DFT results

- TaS₂IBr (P1̄): MACE-MPA-0+D3(BJ) (machine-learned potential) volume 25 Å³/atom